DFT results

Lu5Au2Te2 (lutetium gold telluride) (#64), r2SCAN-relaxed structure, b < c < a by r2SCAN + Boltzmann transport with a constant relaxation time (remark: this method missed its lab check on Hall coefficients for a constant mean free path; without dispersion, so weakly bound layers or chains may lie too far apart; so anisotropic that a polycrystal's value can lie far from the mean) => low-field ordinary Hall constant at 295 K for a field applied along the a direction (positive if hole-like) 4.24 ×10⁻¹⁰ m³/C, ordinary low-field Hall coefficient RH for B ∥ b at 295 K (negative for electrons) -11.2 ×10⁻¹⁰ m³/C, normal Hall coefficient at 295 K in a weak magnetic field parallel to c (negative for n-type conduction) 8.80 ×10⁻¹⁰ m³/C, ordinary RH at 295 K (low-field limit, directional average, negative if electron-like) 0.605 ×10⁻¹⁰ m³/C
gas-phase reaction Ga(hfac)3 + H2O → Ga(OH)(hfac)2 + Hhfac, hfac: hexafluoroacetylacetonato by ωB97M-V//PBE0-D3(BJ) (remark: not checked against measurements; the saddle lies below the separated products; the barrier from the reactants' complex may be much higher) => ΔH‡ (298 K), one step, relative to separated reactants 70.5 kJ mol⁻¹, activation Gibbs energy ΔG‡ at 298 K and 1 bar for a single step, with separated reactants as the zero of energy 116 kJ mol⁻¹, activation Gibbs energy ΔG‡ at 500 K and 1 bar for a single step, with separated reactants as the zero of energy 148 kJ mol⁻¹, activation Gibbs energy ΔG‡ at 700 K and 1 bar for a single step, with separated reactants as the zero of energy 181 kJ mol⁻¹
an isolated pair of neutral Ir and Bi atoms, lowest electronic state found, head-on collision, by centre-of-mass energy by scalar-relativistic MP2 (remark: not checked against measurements; lacks spin-orbit coupling, which matters here; far from CCSD(T), as second order isn't enough) => classical turning point at 1 eV 1.916 Å, classical turning point at 3 eV 1.864 Å, classical turning point at 10 eV 1.741 Å
wurtzite GaN with Sc on 41.7% of the cation sites, with the dopants filling whole columns along c, stress-free, Ga28Sc20N48 cell by HSE06 (remark: the same calculation in r2SCAN+rVV10 missed its lab check) => ε∞,⊥ 5.41, high-frequency dielectric constant parallel to the c axis 5.51
splitting of a free IrO2(OH)2 molecule into neutral IrO(OH)2 and O fragments by CCSD(T)//ωB97X-D3(BJ) (remark: not checked against measurements; some of this molecule's thresholds have a large triples correction) => D_0 3.23 eV
Ga-Zn-O in the amorphous phase (Ga:Zn at. ratio 1:2), O atom (bonded to 1 Ga and 2 Zn at 1.83 to 1.93 Å), defect-free quenched configuration #1 by LAK on r2SCAN geometries (remark: such values missed their lab check; a learned potential made the glass) => ¹⁷O quadrupole coupling constant (C_Q) 4.46 MHz
gas-phase dissociative ionization e⁻ + InMe2(dmae) → InMe(dmae)⁺ + CH3 + 2 e⁻, dmae: 2-dimethylaminoethoxo by PBE0-D3(BJ)//ωB97X-D3(BJ) (remark: not checked against measurements) => thermodynamic energy threshold E_thr at 0 K 8.11 eV
perovskite SrTiO3 with 1 In for Ti and 1 F for O in 8 formula units, lowest arrangement found, stress-free, space group P1, pseudocubic axes a ≤ b ≤ c by LDA (remark: the same calculation in r2SCAN+rVV10 missed its lab check; the cell is polar, so this may be a frozen ferroelectric's response; omits the quantum motion that keeps real SrTiO3 non-polar) => frequency of the soft mode polarized along a 46 cm-1, wavenumber of the soft transverse optical phonon polarised along b 63 cm-1, frequency of the soft mode polarized along c 130 cm-1, soft-mode fraction of the ionic dielectric tensor component ε_ion,aa 0.12, fraction of the b-axis ionic permittivity due to the soft mode 0.20, soft-mode dielectric strength normalised to the sum over all polar phonons (E ∥ c) 0.15
the reaction AlH3Cl* → AlH3* + Cl* on Al-terminated RuAl(100) by harmonic transition-state theory on optB88-vdW//rev-vdW-DF2 (remark: the same calculation in rev-vdW-DF2 missed its lab check on barriers) => log10(k1/s⁻¹), forward step, T = 200 °C 6.8, log10(k1/s⁻¹), forward step, T = 300 °C 7.9, log10(k1/s⁻¹), forward step, T = 400 °C 8.7, log10 of the reverse rate coefficient in s⁻¹ per surface site at 300 °C, for unit coverages of the reacting species 9.6
amorphous InGaZnO4 generated with a cooling rate of 3 K/ps, In atom (bonded to 5 O; to 6 O without the defect; 2.41 Å from the defect) at an O vacancy holding one H (charge +1; as H on metal; the missing O was bonded to 2 In and 1 Ga; nearest metals Ga at 1.9 Å, In at 2.0 Å, In at 2.4 Å, Ga at 3.3 Å and Zn at 3.4 Å) by LAK on r2SCAN geometries (remark: such values missed their lab check, which had only other elements; a learned potential made the glass) => ¹¹⁵In NQCC (C_Q) -342 MHz
an isolated pair of neutral Xe and Cs atoms, lowest electronic state found, relative to the separate atoms by scalar-relativistic r2SCAN (remark: not checked against measurements) => interaction energy ΔE_int at 0.35 Å 10500.2 eV, interaction energy ΔE_int at 0.4 Å 7303.0 eV, interaction energy ΔE_int at 0.45 Å 5233.8 eV, interaction energy ΔE_int at 0.5 Å 3831.8 eV, interaction energy ΔE_int at 0.6 Å 2113.8 eV, interaction energy ΔE_int at 0.7 Å 1287.6 eV
wurtzite BeO (P63mc), S on O's site, neutral, 1e20 defects/cm³ by r2SCAN + T-matrix and Boltzmann transport (remark: this method missed its lab check) => mean defect scattering rate of 3 THz phonons 0.38 ns⁻¹, mean defect scattering rate of 4 THz phonons 1.5 ns⁻¹, mean defect scattering rate of 6 THz phonons 16 ns⁻¹, mean defect scattering rate of 8 THz phonons 120 ns⁻¹, mean defect scattering rate of 12 THz phonons 77 ns⁻¹, mean defect scattering rate of 16 THz phonons 72 ns⁻¹
adsorbed Cu monomer on a pseudomorphic Al double layer on Ru(0001) by PBEsol (remark: not checked against measurements; the adatom is metastable, as it's lower once it enters or rearranges the surface; the added element's arrangement is assumed) => hopping barrier along the easiest diffusion direction 0.001 eV
baddeleyite-type hafnium oxide, interstitial B atom by DD-RSH-CAM => dNN(B–O) at q = +3 1.43 Å, dNN(B–O) at q = +1 1.40 Å, dNN(B–O) at q = -1 1.41 Å
gaseous NiO2, name: nickel dioxide by binary-encounter-Bethe (BEB) theory on Hartree-Fock orbitals with an ωB97M-V threshold (remark: not checked against measurements; Hartree-Fock's electronic state may differ from DFT's; a ground state's spin is unsure) => ⟨σ_ion v⟩ for Maxwellian electrons at kT_e = 2 eV 4.4e-17 m³/s, ⟨σ_ion v⟩ for Maxwellian electrons at kT_e = 3 eV 4.9e-16 m³/s, ⟨σ_ion v⟩ for Maxwellian electrons at kT_e = 5 eV 4.1e-15 m³/s, ⟨σ_ion v⟩ for Maxwellian electrons at kT_e = 10 eV 2.7e-14 m³/s
amorphous In-Zn oxide (In:Zn = 1:3), In atom (neighbours O at 2.12, 2.19, 2.20, 2.20, 2.24 and 2.33 Å; nearest metal Zn at 2.96 Å; 4.71 Å from the defect) at an O vacancy holding two H (charge +1; as two H on metals; the missing O was bonded to 4 Zn; nearest metals Zn at 1.7 Å, Zn at 2.0 Å, Zn at 2.5 Å, Zn at 3.2 Å and Zn at 3.5 Å) by LAK on r2SCAN geometries (remark: a learned potential made the glass; the structure isn't a minimum in HSE06; this form is never the stable one in HSE06) => integrated s spin density within the atom's PAW sphere -0.001 electrons, p spin population ρp inside the atom's PAW sphere -0.001 electrons, d-orbital spin population in the atom's PAW sphere 0.000 electrons
gallium arsenide (#216), uniaxial tension along [100] superimposed on a constant hydrostatic pressure of 8 GPa, other stress components relaxed, stress and strain relative to the hydrostatic state by PBEsol (remark: not checked against measurements; in r2SCAN an instability sets in before the peak) => ideal strength in tension (first peak of the true stress vs. strain curve) 21.4 GPa, engineering strain at the peak of the tensile stress–strain curve 25 %
aqueous conversion of [MoO2(C3H4O3)(OH)(H2O)]⁻ (distorted octahedral, singlet, ligand bound by 1 alcohol O and 1 carboxyl O) to [MoO2(C3H5O3)(OH)2]⁻ (octahedral, singlet, ligand bound by 1 alcohol OH and 1 carboxyl O, protonated at coordinated alcohol O), balanced by liquid water; ligand, in any protonation state: L-lactate by r2SCAN-D4/SMD//B3LYP-D4 with no outer waters (remark: not checked against measurements) => standard Gibbs energy change at 25 °C 32.1 kJ mol⁻¹
gas-phase dissociative electron attachment e⁻ + iPrOH → (CH3)2COH + H⁻, parent molecule: isopropanol by ωB97M-V//ωB97X-D3(BJ) (remark: not checked against measurements) => thermodynamic energy threshold E_thr at 0 K 3.18 eV
NiCl adsorbed on the Si-terminated NiSi2(111) surface by rev-vdW-DF2 => minimum bond length from adsorbed-species nickel to surface silicon 2.21 Å, shortest adsorbate-surface Ni-Ni bond length 2.54 Å, minimum bond length from adsorbed-species chlorine to surface silicon 2.21 Å, r(Ni–Cl) within the adsorbate 2.49 Å
C2H6 adsorbed on the Al-terminated Al3Ta(110) surface by r2SCAN+rVV10//rev-vdW-DF2 (remark: the same calculation in rev-vdW-DF2 missed its lab check) => adsorption energy E_ads (negative = bound) -0.21 eV, formation energy relative to CH4(g) and H2(g) 0.59 eV
wurtzite AlN with Ga on 8.33% of the cation sites and Lu on 8.33% of the cation sites, stress-free, one quasi-random Al40Ga4Lu4N48 cell by r2SCAN+rVV10 => average effective coordination number of N 3.9, mean interatomic distance from N to its bonded neighbors 1.910 Å
4H-silicon carbide (#186), pair made of a vacant Si site and an O-on-C substitution, 4H polytype, charge 0, spin 1, on the hexagonal site of C and the quasi-cubic site of Si, about Cs symmetry, nucleus: Si with 4 C at 1.82 to 1.92 Å, 3.67 Å from the atom with the most spin by HSE06 (remark: the isotropic part lacks core polarization) => ²⁹Si isotropic hf coupling (Axx + Ayy + Azz)/3 10.6 MHz, ²⁹Si anisotropic hyperfine parameter b (with A∥ = a + 2b) 0.07 MHz
Si(001)-2×1 surface without adsorbates, band of the Si-Si stretch of SiH bonded to two Cl and Si (mixed with the motion of the slab's own bonds; symmetric Si-Cl stretch of Cl bonded to Si; one mode per cell) at the reacting site after the step SiH2Cl2(g) → SiHCl2* + H* (at the two atoms of one dimer (bare Si and bare Si)), 2.4 nm² supercell by r2SCAN+rVV10 (remark: not checked against measurements; this method's intensities are noisy on Si and Ge, and weak ones by twofold or more; the product may have lower forms) => surface-normal component of the infrared intensity per cell 6.8 km/mol
gas-phase reaction Co(tfac)2 → Co(tfac) + tfac, tfac: trifluoroacetylacetonato by a collision-limit estimate on r2SCAN-D4//PBE0-D3(BJ) (remark: not checked against measurements) => log10 k∞ (s⁻¹), upper bound, 200 °C -27.6, log10 k∞ (s⁻¹), upper bound, 300 °C -19.1, log10 k∞ (s⁻¹), upper bound, 400 °C -13.2
gaseous GeEtCl2, name: dichloro(ethyl)germanium by ωB97X-D3(BJ) => Ge–C distance (center to ligand) 1.970 Å, Ge–Cl distance (center to ligand) 2.161 Å, C–Ge–Cl interatomic angle 108 °, angle between two Ge–Cl bonds 106 °
interstitial H in a stack of monoclinic HfO2(001) between Ti3AlC(001) electrodes, 5.4 Å from the electrode's outer plane at interface 1, in the monoclinic HfO2, 7.5×10¹³ per cm² by LAK (remark: one site in one model) => charge state at the electrode Fermi level -1 e, defect-induced gain in Bader electrons of the electrode -0.27, net Bader charge of the H atom -0.63 e
C14 MoBe2, r²SCAN geometry by r2SCAN with spin–orbit coupling + Boltzmann transport with a constant relaxation time (remark: the same calculation in r2SCAN missed its lab check on Hall coefficients for a constant mean free path; the mean Hall coefficient's sign depends on the scattering that is assumed) => low-field ordinary Hall constant at 295 K for a field applied along the a direction (positive if hole-like) -3.04 ×10⁻¹⁰ m³/C, normal Hall coefficient at 295 K in a weak magnetic field parallel to c (negative for n-type conduction) 2.43 ×10⁻¹⁰ m³/C, ordinary RH at 295 K (low-field limit, directional average, negative if electron-like) -1.22 ×10⁻¹⁰ m³/C
loss of Cl⁻ from WCl5(OH2) on gas-phase electron attachment to leave neutral WCl4(OH2) by B2GP-PLYP-D3(BJ)//ωB97X-D3(BJ) (remark: not checked against measurements) => thermodynamic energy threshold E_thr at 0 K -0.72 eV
defect complex of Sn_Ga and H near the interface of amorphous Al2O3 on amorphous InGa3Zn2O8, a-InGa3Zn2O8 side of interface 1, d = 6.3 Å by HSE06 (remark: one site in one model; includes a wider rearrangement of the stack; its depth differs with its charge; not checked against measurements) => binding energy of H relative to a free H atom (positive if bound), Fermi level at the VBM of amorphous InGa3Zn2O8 5.71 eV, detachment energy of hydrogen as a free atom when the Fermi level lies at midgap of amorphous InGa3Zn2O8 4.28 eV, E_bind of H (isolated-atom reference, positive = stable against loss of the atom), EF at the amorphous InGa3Zn2O8 CBM 2.85 eV
clean Cu(111) surface, Br atom (bonded to 3 Cu of the surface; one of 2 alike) of reacted GeBr4 (split into Br2Ge (on Cu) and 2 × Br (on Cu)), coverage 1.14 × 10¹⁴ cm⁻² by RPBE ΔSCF on r2SCAN+rVV10 geometries (remark: not checked against measurements; other products may be lower) => Br 3d5/2 CLS vs. Ge-bonded Br in gas-phase GeBr4 (WF of the adsorbate-free surface added) -2.89 eV
α-cristobalite SiO2(101) slab terminated by 4.9 single Si–OH groups per nm² of surface, etch step (*O)3TiF + HF(g) + H2O(g) → (*O)2TiF2···*OH + H2O(g) (HF adding across the Ti-O back bond, with H2O as the proton's relay; Ti in place of the reacting Si atom), 1.63 nm² supercell by HSE06-D3(BJ)//r2SCAN+rVV10 with a ωB97M-V cluster correction (remark: not checked against measurements; a better way to the gas may need less) => desorption energy of the gas-phase product 0.75 eV